At the r2SCAN level, tin diffusion by exchange with a vacancy in Ni3 Si1 (Pm-3m) (starting from an Sn_Ni–V_Ni pair, whose minimum-energy arrangement puts Sn on the Si sublattice) (remark: not checked against measurements; an upper bound; activation energies built on it missed their lab check) shows a migration barrier in all three dimensions of 1.44 eV and a highest saddle-point energy for solute jumps, relative to the most stable solute–vacancy pair of 0.75 eV.
According to optB86b-vdW on r²SCAN geometries, Na migration by the vacancy mechanism in Re (P63/mmc) (on Re's site, paired with a vacancy of Re) (remark: not checked against measurements) has a barrier to migration parallel to the (001) plane of 1.62 eV, an upper bound on the migration barrier for three-dimensional diffusion of 1.81 eV, a highest saddle-point energy for solute jumps, relative to the most stable solute–vacancy pair of 0.34 eV and a vacancy–solute binding energy, positive for attraction of 0.44 eV.
At the optB86b-vdW on r²SCAN geometries level, vanadium diffusion by exchange with a vacancy in Al2 Pt1 (Fm-3m) (replacing aluminum, with an aluminum-site vacancy as its partner) (remark: not checked against measurements; activation energies built on it missed their lab check) shows a migration barrier in all three dimensions of 0.97 eV and a highest saddle-point energy for solute jumps, relative to the most stable solute–vacancy pair of 0.96 eV.
According to r2SCAN, diffusion of the Co vacancy along the coincidence interface of B20 CoSi(001) with Ti(0001) (coincidence lattice with 6:15 surface cells, θ = 0°, ε(Ti) = 3.4%, -0.5%) (remark: this method missed its lab check; an idealized interface; metastable, as the host can rebuild around the defect; the host has moments that may be an artifact; not relaxed in its magnetic state; r2SCAN probably overstates its magnetism; the interface was relaxed in a higher electronic state) has an energy barrier to migration along [100] of 2.57 eV and an energy barrier to migration along [010] of 3.01 eV.
At the PBEsol level, cobalt hopping between interstitial positions in hexagonal La2O3 (P-3m1) (path: the lowest for long-range travel within one plane, charge +1) (remark: not checked against measurements) shows a migration energy ΔEm of 0.95 eV and an activation volume for migration (positive when the barrier increases with pressure) of 13.3 Å3.
According to PBEsol, in-plane migration of the substitutional Ag plus Ru-site vacancy pair along the Σ3 (112)[1-10] symmetric tilt boundary of RuAl with the CsCl structure (remark: not checked against measurements) has an energy barrier to migration along [1-10] of 2.57 eV.
According to optB86b-vdW on r²SCAN geometries, La migration by the vacancy mechanism in Mo3Si (Pm-3n) (on Mo's site, paired with a vacancy of Mo) (remark: not checked against measurements; activation energies built on it missed their lab check) has an activation energy for migration in the [010] direction of 4.71 eV, an upper bound on the migration barrier for three-dimensional diffusion of 5.08 eV and a highest saddle-point energy for solute jumps, relative to the most stable solute–vacancy pair of 4.71 eV.
At the PBEsol on r²SCAN geometries level, manganese hopping between interstitial positions in Pd2 Si1 (P-62m) (remark: not checked against measurements) shows a barrier to migration parallel to the (001) plane of 3.22 eV, an upper bound on the migration barrier for three-dimensional diffusion of 3.35 eV and a formation energy of the highest transition state for Mn migration, referenced to bulk Mn of 4.30 eV.